{"compound": "ordered Sr0.5Ca0.5SnTeS", "space_group": "P2/m", "method": "optB86b-vdW", "remark": "doubtful: the cell and its end members may not have kept one structure", "formation energy referenced to the P2/m phases of SrCaSn2Te4 and SrCaSn2S4 [meV/atom]": 113.5}